| compound | symmetry | theory | result |
|---|---|---|---|
| triclinic MnP2S8 | P-1, No. 2 | r²SCAN+rVV10 | mean combined spin moment of each Mn atom and the polarization it induces 3 Bohr magnetons |
| tetragonal SrPdSn2Si | I4mm, No. 107 | r²SCAN | unscreened Drude plasma frequency ħω_p 4.43 eV; minimum unscreened ħω_p over polarizations 3.98 eV; lowest plasmon frequency 12.76 eV; solar absorptance of an opaque sample 41 %; VLT (10 nm film) 20 %; hyperbolic bandwidth 0.00 eV |
| tetragonal ScTa2Pt9 | P4/mmm, No. 123 | r²SCAN | DOS(EF) 0.59 per eV per atom |
| La2Ni6ZnGe | C2/m | r²SCAN | interband contribution to ε2 at 0.5 eV 71; interband contribution to ε2 at 0.75 eV 53; interband contribution to ε2 at 1 eV 45; interband contribution to ε2 at 1.25 eV 41; interband contribution to ε2 at 1.5 eV 33; interband contribution to ε2 at 2 eV 20 |